Computed values

Ni₂Cu₂Zn (space group R3̄m)
functional: PBEsol
remark: without LO-TO splitting
highest zone-center phonon: 286 cm-1

Hf₅Se₄ (space group I4/m)
functional: PET-OMat-S (machine-learned potential)
remark: without LO-TO splitting
highest zone-center phonon: 201 cm-1

Au₃Cu₄In₂ (space group C2/m)
functional: r2SCAN
remark: without LO-TO splitting
highest zone-center phonon: 177 cm-1

Ba₄SrPbN₂Bi₂ (space group Cmmm)
functional: PBEsol
remark: without LO-TO splitting
highest zone-center phonon: 309 cm-1